- H2O2 on the bare tantalum (110) surface, coverage 0.81 per nm², reacted: split into 2 × OH (on Ta), 1 O-O bond opened: r2SCAN+rVV10 Σq_Bader over the original adsorbate atoms -1.46 e, change in work function on adsorption (ΔΦ) -0.75 eV